tetragonal Cu1 La5 S8 [I-4] by HSE06 → calculated smallest direct gap 2.56 eV, calculated band-gap energy (incl. SOC) 1.99 eV
Cd2MnPaO6 [P-1] by HSE06 → calculated smallest direct gap 3.30 eV, calculated band-gap energy (incl. SOC) 3.09 eV
monoclinic Pu1 Sb1 Te4 Tl2 [P2/m] by HSE06 → calculated smallest direct gap 1.09 eV
K14In4O13 [P21/c] by HSE06 → calculated smallest direct gap 3.31 eV, calculated band-gap energy (incl. SOC) 3.31 eV
tetragonal Ba1 Cs1 Pa1 S4 [I4mm] by HSE06 → calculated smallest direct gap 2.59 eV, calculated band-gap energy (incl. SOC) 2.12 eV, calculated spin-orbit-corrected direct band-gap energy 2.39 eV
triclinic Ag1 O24 P6 Ti4 [P-1] by HSE06 → calculated smallest direct gap 1.31 eV
LiPbInBr4 [P21/m] by r²SCAN+rVV10 → calculated smallest direct gap 2.97 eV, calculated band-gap energy (incl. SOC) 2.35 eV
rhombohedral Br6 In1 Sc1 Tl2 [R-3] by HSE06 → calculated smallest direct gap 2.96 eV, calculated band-gap energy (incl. SOC) 2.76 eV, calculated spin-orbit-corrected direct band-gap energy 2.85 eV
orthorhombic Br5 K2 Mg1 Na1 [Cmc2_1] by HSE06 → calculated smallest direct gap 5.12 eV, calculated band-gap energy (incl. SOC) 4.96 eV, calculated spin-orbit-corrected direct band-gap energy 4.96 eV
K2LiCuH4 [Fddd] by r2SCAN → calculated smallest direct gap 2.42 eV
monoclinic Ca1 Cs2 Te4 Th1 [P2/m] by r²SCAN+rVV10 → calculated smallest direct gap 1.65 eV, calculated band-gap energy (incl. SOC) 1.43 eV
FrGaH3 [C2/m] by HSE06 → calculated smallest direct gap 3.84 eV, calculated band-gap energy (incl. SOC) 3.75 eV, calculated spin-orbit-corrected direct band-gap energy 3.83 eV
barite-type RbClO4 by HSE06 → calculated smallest direct gap 7.88 eV, calculated band-gap energy (incl. SOC) 7.86 eV
monoclinic C10H12N2 [Cc] by HSE06 → calculated smallest direct gap 3.84 eV, calculated band-gap energy (incl. SOC) 3.84 eV
tetragonal Cl5 Ni1 Rb2 [I4mm] by r²SCAN+U+rVV10 → calculated smallest direct gap 0.74 eV
tetragonal Cr1 Gd1 O4 Sr1 [I4mm] by HSE06 → calculated smallest direct gap 4.28 eV
orthorhombic Au1 Ba1 Np1 Te3 [Cmcm] by HSE06 → calculated smallest direct gap 1.19 eV
La2SiO4(CO3) [P-1] by HSE06 → calculated smallest direct gap 6.36 eV, calculated band-gap energy (incl. SOC) 6.32 eV
CsMgFe2Cl8 [P-1] by HSE06 → calculated smallest direct gap 1.47 eV
Ti13O22 [P-1] by r²SCAN+U → calculated smallest direct gap 0.78 eV
monoclinic Ca1 O12 P3 Ti1 W1 [Cc] by HSE06 → calculated smallest direct gap 1.82 eV
cubic Ga5 O12 Tb3 [Ia-3d] by HSE06 (remark: 4f levels left out) → calculated smallest direct gap 5.25 eV
tetragonal Al1 Cu1 Ga1 O4 [P4_122] by HSE06 → calculated smallest direct gap 3.84 eV
orthorhombic Be1 Te2 Zn1 [Pmc2_1] by HSE06 → calculated smallest direct gap 2.75 eV, calculated band-gap energy (incl. SOC) 2.17 eV, calculated spin-orbit-corrected direct band-gap energy 2.46 eV